Computed values

Q: What does r2SCAN+rVV10 give for a single Cu adatom on Cu(111) with Ta in a quarter of its top layer (remark: not checked against measurements; the added element's arrangement is assumed)?
A: The hopping barrier along the easiest diffusion direction is 0.399 eV and the surface exchange barrier is 0.433 eV.